Calculated properties

GFN1-xTB (tight binding) gives ordered Si₀.₈₇₅Ge₀.₁₂₅ (P-43m, No. 215) a bulk elastic modulus of 82 GPa. r2SCAN meta-GGA predicts that a (001) slab of rock salt magnesium sulfide (Fm-3m, No. 225) (t_film = 15.5 Å) has a ⟨d_NN⟩ of 2.564 Å, a distance between the top and bottom atomic planes of the slab of 13.14 Å and a closest atom–atom distance of 2.500 Å. DFT (PBEsol) predicts that ordered AlP₀.₂₅As₀.₇₅ (I-42m, No. 121) has a lattice parameter a of 5.628 Å, a c lattice constant of 11.25 Å, a volumetric mass density of 3.389 g/cc, a ⟨d_NN⟩ of 2.410 Å and a mean interatomic distance between arsenic and its 4 nearest neighbouring atoms of 2.455 Å. PBE+D3(BJ) predicts that In2Ga6Te2SbSe5 (Pm) (close pair) has a defect–defect interaction energy (negative if attractive) of -0.008 eV. DFT (PBEsol) gives the (001) surface of Fe2CoPt (Cmcm) (4.1 Å film) a ⟨d_NN⟩ of 2.404 Å, a distance between the top and bottom atomic planes of the slab of 2.234 Å and a closest atom–atom distance of 2.362 Å. DFT (PBEsol) gives a (110) slab of BN (boron nitride) (F-43m, No. 216) (t_film = 3.8 Å) an IP of 6.3 eV. MACE-MPA-0 (machine-learned potential) predicts that a (100) slab of tetragonal lanthanum oxychloride (P4/nmm, No. 129) (t_film = 4.1 Å) has a surface energy of 0.4 J/m2. DFT (PBE) predicts that the V_O[0] defect (site 4 of 4) in ordered Ge₀.₂₅Si₀.₇₅O₂ (P2/m, No. 10) (48-site supercell) has an average outward relaxation of the first-neighbor shell around the defect of -0.012 Å and a largest host-atom relaxation distance of 0.097 Å. PBE+D3 predicts that the Cd_Au defect (2-fold site) in Au₂P₃ (C2/m, No. 12) (substitution level 1/12) has a calculated ε(lowest unoccupied) − ε(highest occupied) of 0.000 eV. DFT (PBE) predicts that CsRbPtCl₆ (F-43m, No. 216) has a V/N of 31 A^3/atom. DFT (PBEsol) gives the (110) surface of CsKS (F-43m) (8.2 Å film) a surface energy of 0.2 J/m2. r2SCAN meta-GGA gives Si₃Ge₂Sn (P3m1, No. 156) a lattice parameter a of 4.032 Å, a c lattice constant of 9.889 Å, a volumetric mass density of 4.152 g/cc, a ⟨d_NN⟩ of 2.410 Å and a shortest distance between non-H atoms of 2.338 Å. SevenNet-l3i5 (machine-learned potential) gives AlHfZrNbO₈ (I-4, No. 82) (remark: doubtful: the cell and its end members may not have kept one structure) an enthalpy of mixing ΔH_mix from the I-4 end members AlZr₂NbO₈ and AlHf₂NbO₈ of 1.479 meV/atom. DFT (PBE) predicts that Co substituting for Pt in Na2Pt (Cmcm) (under +1.5% of biaxial strain in the (10-10) plane, 1 in 8) (remark: doubtful: the moment doesn't fit the electron count, so bands are partly filled on this k-mesh) has a cell spin magnetic moment of 1.598 μ_B and a highest spin moment of any atom of 1.923 μ_B. r2SCAN meta-GGA predicts that NbVW₂S₇Se (Pm, No. 6) has a calculated E_gap of 0.0 eV. PBE+D4 predicts that the Oᵢ[0] defect in CaAu₅ (F-43m, No. 216) (24-site supercell) has a N(E) within ~0.4 eV of E_F of 0.269 states/eV per atom. HSE06@PBE gives a (100) slab of Ge₂Si (C2/m, No. 12) (H-terminated 6.0 Å slab) a calculated E_g^dir of 2.110 eV. r2SCAN+D3(BJ) predicts that the Cl_S defect (next to 3 Mo) in TiMoS₄ (P-6m2, No. 187) (with 25% chlorine) (remark: doubtful) has a N(E) within ~0.4 eV of E_F of 0.601 states/eV per atom. DFT (PBEsol) gives the Hg_Li defect in rock salt lithium hydride (substitution level 1/27) a lattice parameter a of 4.042 Å, a mean distance between the dopant and its 6 nearest neighbours of 2.224 Å and a change in average atomic volume of 4.451 %. DFT (PBE) gives the (100) surface of WTiO4 (I-4m2) (7.9 Å film) (remark: doubtful) a N(E) within ~0.2 eV of E_F of 0.149 states/eV per atom. DFT-LDA predicts that a (100) slab of ordered PbS₀.₈Se₀.₂ (I4/mmm, No. 139) (t_film = 8.3 Å) has an IP of 4.7 eV. DFT (PBE) predicts that a (010) slab of TiTaSi₄ (P2₁/m, No. 11) (t_film = 7.2 Å) has a ⟨d_NN⟩ of 2.480 Å, a distance between the top and bottom atomic planes of the slab of 5.637 Å and a closest atom–atom distance of 2.375 Å. DFT (PBE) predicts that BaSrF₂I₂ (Imma, No. 74) (remark: doubtful: the cell and its end members may not have kept one structure) has an enthalpy of mixing ΔH_mix from the P4/nmm end members BaFI and SrFI of 10.49 meV/atom. DFT (PBE) gives a neutral In vacancy (site 2 of 2) in In2YAlN4 (P3m1) (under +1.5% of biaxial strain in the (0001) plane (on the ordered crystal's own axes), 32-atom cell) a cell spin magnetic moment of 3.001 μ_B.